Simulation summary

potassium aluminum niobium oxide KAl2NbO6 [C2/m, monoclinic]
functional: r2SCAN
remark: without LO-TO splitting
highest phonon wavenumber at q = 0 (without LO–TO splitting): 910 1/cm

chalcopyrite BCuS2
functional: LDA
atomic volume: 13.4 Å³ per atom

MgPb4S3SeTe [Cm, monoclinic]
functional: HSE06
highest phonon frequency at q = 0 for the cell used in the calculation: 232.7 1/cm
E_mix (ref. MgPb4S4Se and MgPb4Te4Se, both C2/m): 24.69 meV/atom

LuGe2TaO8 [I-4]
functional: PBEsol
m_e*: 1.18 m_e

MgSnS2 [P63mc]
functional: r2SCAN+rVV10
lattice constant a: 3.942 Å
unit cell dimension c: 14.79 Å
crystallographic density D_x: 3.458 g cm⁻³
average nearest-neighbor distance: 2.511 Å

Ca3Sn intermetallic [Pm-3m, cubic]
functional: HSE06
computed band-gap energy: 0.00 eV

strontium titanium tin oxide Sr3Ti2SnO9 [P-3m1, trigonal]
functional: rigid-ion Morse (force field)
atomic volume: 12.5 Å³ per atom

Ba6GeO8 [Fm-3m, cubic]
functional: PBEsol
remark: doubtful
one-third of the trace of the high-frequency dielectric tensor: 4.177
orientationally averaged refractive index in the long-wavelength limit: 2.044

Ag2AlGaS6Zn2 [P1, triclinic]
functional: HSE06
atomic volume: 21.1 Å³ per atom

BaBi2O2SrTe3 [Cm, monoclinic]
functional: PBEsol
remark: without LO-TO splitting
highest phonon wavenumber at q = 0 (without LO–TO splitting): 486 1/cm

ZrSiC2 [P3m1]
functional: LDA
computed minimum vertical band gap: 0.824 eV

CuHg2AlS4 [I-42m]
functional: HLE17
m_e*: 0.18 m_e